At the PBE level, a neutral V_Au center (11-fold site) in Li4Au2SiSn (R3m, no. 160) (32 atoms per supercell) shows a N(E) within ~0.4 eV of EF of 0.267 states/eV per atom.
At the PW91 level, a neutral Cr_Cu center in CuCrO2 (C2/m, no. 12) (pure-element reservoirs, 32-atom supercell) (remark: doubtful: it includes the strain energy of another functional's geometry) shows a ΔEf of 0.0 eV.
At the PBE level, W2MoGe3Si3 (Cm, no. 8) shows a N(E) within ~0.2 eV of EF of 0.154 states/eV per atom.
According to PBEsol, the (110) face of TiCoCuAl (P4mm, no. 99) (5.9-Å-thick slab) has an avg. NN distance rNN of 2.428 Å, a distance between the top and bottom atomic planes of the slab of 4.298 Å and a shortest interatomic distance d_min of 2.346 Å.
At the MACE-MPA-0 (machine-learned potential) level, the (010) face of Si2CGe (Cm, no. 8) (3.4-Å-thick slab) shows a γ_surf of 0.8 J/m².
According to PBE, a (110)-oriented slab of Li2GaPTe (around 10 Å in thickness, indices relative to the ordered structure's axes) has an a-axis lattice constant of 5.123 Å, a b-axis lattice constant of 7.803 Å, an avg. NN distance rNN of 2.539 Å and a thickness d from the bottommost to the topmost atom of 7.864 Å.
At the PBE+D3(BJ) level, a sheet of GaSe (P-6m2) (4 layers) shows a theoretical lowest direct band-gap energy E_dir of 1.126 eV. Experimentally, bulk GaSe (ε, P-6m2) has a smallest direct gap of 2.03 eV (single crystal, optical absorption).
At the PBE+D3(BJ) level, AlBr3 (C2/m, no. 12) shows an average layer spacing d_avg of 6.243 Å.
According to PBEsol, CaIn2 (P63/mmc) has an enthalpy of formation of -0.5 eV atom⁻¹.
According to PBEsol, CaCu5-type LaNi5 has a N(E) within ~0.4 eV of EF of 1.153 states/eV per atom, a spin polarization P close to the Fermi level of -30.00 % and a maximum local spin moment of 0.334 μB.
According to r2SCAN, an As_Si center in C54 TiSi2 ((001)-oriented, in-plane biaxial strain of +2.4%, 1 of 24 sites doped) has a N(E) within ~0.4 eV of EF of 0.323 states/eV per atom.
At the r2SCAN level, Li4Nb3Mn3Te2O16 (Cm, no. 8) (remark: not the ground state) shows a maximum local spin moment of 4.101 μB.
At the LAK level, an O_B center in AlB2-type MoB2 (1 in every 16 substituted) shows a substitution energy of 1.4 eV.
According to PBEsol, a neutral B vacancy in NiB (Cmcm) (24-atom cell, B-rich) has a ΔEf of 0.3 eV.
According to PBEsol, PtPdAl2 (P4/mmm) has a N(E) within ~0.4 eV of EF of 0.335 states/eV per atom.
According to PBEsol, N substituting for O (site 2 of 3) in TiGe3O8 (C2/m) (12.5% N) (remark: doubtful) has a maximum local spin moment of 0.310 μB.